A neutral vacancy on the Al sublattice (VAl) (next to 4 Al, 4 Ta and 4 Ti) in Ti2TaAl3 (space group Cmmm) (relative to the pure elements, supercell of 36 atoms) was studied in hybrid DFT (HSE06) (remark: doubtful: it includes the strain energy of another functional's geometry), where its defect formation energy equals 3.29 eV.
Within MN15-L, a Rh-for-Ir substitution (RhIr) in CaIrO3 (space group P6322) (1/6 substitution) is found to have a density of states within about 0.4 eV of the Fermi level of 0.382 states/eV per atom.
Within DFT (r2SCAN), a (100)-oriented Mg2AuGaSe4 surface (space group I-42m) (thickness t = 5.9 Å) is found to have an ionization energy of 6.15 eV.
a (100)-oriented CsCuF3 surface (space group I4/mcm) (thickness t = 9.7 Å) was studied in r2SCAN+SOC (remark: doubtful: it includes the strain energy of another functional's geometry), where its surface energy equals 0.29 J/m2.
a (110)-oriented Ga2NP surface (space group Pmc21) (thickness t = 6.1 Å) was studied in PET-OMAD-S (machine-learned potential), where its surface energy equals 0.76 J/m2.
Within DFT (PBEsol), InFeTa2O8 (space group Cm) (remark: doubtful: two programs disagree under PBEsol) is found to have a reflectance at 589 nm of 22.29 %, a refractive index at 589 nm of 2.763, an extinction coefficient at 589 nm of 0.246 and an extinction coefficient at 193 nm of 1.340.
Within DFT (r2SCAN), a neutral vacancy on the O sublattice (VO) (next to 1 Ta) in Ba2LaCo2TaO8 (space group P4/mmm) (28-atom host supercell) (remark: doubtful: the run may have ended in a false, metastable or unconverged electronic or spin state) is found to have a density of states within about 0.4 eV of the Fermi level of 0.264 states/eV per atom, a spin polarisation near the Fermi level of -60.98 %, a net spin moment of the cell of 9.076 μB and a largest spin moment on one atom of 2.323 μB.
A neutral Si-on-C antisite (site 6 of 7) in Si5C7 (space group Pmm2) (48-atom cell, Si-rich) was studied in hybrid DFT (HSE06) (remark: doubtful: it includes the strain energy of another functional's geometry), where its defect formation energy equals 1.54 eV.
Within DFT (r2SCAN), Y2Rh2Zn (space group Immm) is found to have a lattice constant a of 4.109 Å, a lattice constant b of 5.865 Å, a lattice constant c of 8.210 Å, a density of 7.536 g/cm³, a mean distance to the nearest neighbour of 2.697 Å and a shortest distance between two atoms of 2.569 Å.
Within hybrid DFT (HSE06), the (0001) surface of AcAt3 (space group P63/m) (7.4 Å film) is found to have a calculated smallest direct gap of 2.979 eV.
Within r2SCAN+D4, In3Ga3STe5 (space group Cm) is found to have a hole mass (harmonic mean over directions) of 0.326 m_e.
Within DFT (r2SCAN), a (11-20)-oriented Sr2BiI surface (space group R-3m) (thickness t = 7.3 Å) is found to have a surface energy of 0.59 J/m2.